First-principles data

scalar-relativistic r2SCAN gives an isolated neutral Ca–In atom pair (lowest-energy spin-unrestricted solution found) (remark: spin-contaminated, so the true ground state's may differ) a net number of unpaired spins (2.8 Å apart) of 1. scalar-relativistic r2SCAN gives an isolated pair of neutral Ca and Cd atoms (lowest electronic state found, spin-unrestricted) a net number of unpaired spins (2 Å apart) of 2, a net number of unpaired spins (2.2 Å apart) of 2, a net number of unpaired spins (2.4 Å apart) of 2, a net number of unpaired spins (2.6 Å apart) of 0.00, a net number of unpaired spins (2.8 Å apart) of 0.00 and a net number of unpaired spins (3 Å apart) of 0.00. scalar-relativistic PBE0 predicts that an isolated pair of neutral Si and Hf atoms (lowest electronic state found, spin-unrestricted) (remark: unlike r2SCAN's) has a net number of unpaired spins (1.3 Å apart) of 0.00 and a net number of unpaired spins (1.6 Å apart) of 0.00. scalar-relativistic Hartree-Fock predicts that an isolated pair of neutral Kr and Sr atoms (lowest electronic state found, spin-unrestricted) (remark: unlike r2SCAN's) has a net number of unpaired spins (1.1 Å apart) of 4. scalar-relativistic MP2 gives an isolated neutral He–Ba atom pair (lowest-energy spin-unrestricted solution found) (remark: unlike r2SCAN's) a net number of unpaired spins (0.9 Å apart) of 0.00, a net number of unpaired spins (1 Å apart) of 0.00 and a net number of unpaired spins (1.1 Å apart) of 0.00. scalar-relativistic r2SCAN gives an isolated neutral N–Mg atom pair (lowest-energy spin-unrestricted solution found) a net number of unpaired spins (1.3 Å apart) of 1 and a net number of unpaired spins (2 Å apart) of 3. scalar-relativistic Hartree-Fock predicts that an isolated neutral S–I atom pair (lowest-energy spin-unrestricted solution found) (remark: unlike r2SCAN's) has a net number of unpaired spins (0.45 Å apart) of 3. scalar-relativistic r2SCAN predicts that an isolated neutral Al–I atom pair (lowest-energy spin-unrestricted solution found) has a net number of unpaired spins (2 Å apart) of 0.00 and a net number of unpaired spins (2.2 Å apart) of 0.00. scalar-relativistic r2SCAN gives an isolated pair of neutral Sb and Os atoms (lowest electronic state found, spin-unrestricted) a net number of unpaired spins (1.1 Å apart) of 1, a net number of unpaired spins (1.2 Å apart) of 1, a net number of unpaired spins (1.3 Å apart) of 1, a net number of unpaired spins (1.4 Å apart) of 1, a net number of unpaired spins (1.5 Å apart) of 1 and a net number of unpaired spins (1.6 Å apart) of 1. scalar-relativistic MP2 predicts that an isolated pair of neutral Fe and Pb atoms (lowest electronic state found, spin-unrestricted) (remark: less sure, as one determinant describes the pair poorly; unlike r2SCAN's) has a net number of unpaired spins (1 Å apart) of 4, a net number of unpaired spins (1.4 Å apart) of 4, a net number of unpaired spins (1.5 Å apart) of 6 and a net number of unpaired spins (1.6 Å apart) of 6. scalar-relativistic r2SCAN predicts that an isolated neutral F–Sb atom pair (lowest-energy spin-unrestricted solution found) has a net number of unpaired spins (0.5 Å apart) of 0.00, a net number of unpaired spins (0.6 Å apart) of 0.00, a net number of unpaired spins (0.7 Å apart) of 0.00, a net number of unpaired spins (0.8 Å apart) of 0.00, a net number of unpaired spins (0.9 Å apart) of 2 and a net number of unpaired spins (1 Å apart) of 2. scalar-relativistic r2SCAN gives an isolated pair of neutral Na and Cu atoms (lowest electronic state found, spin-unrestricted) a net number of unpaired spins (2.2 Å apart) of 0.00.